We ran PBEsol on Nb₂W₂GeSi₇ (Pm, No. 6) and found that its mean distance d_avg of the 10 nearest atoms from the Nb site is 2.668 Å. We ran r2SCAN on VNbSi4 (C2/m) and found that its mean distance d_avg of the 10 nearest atoms from the Nb site is 2.670 Å.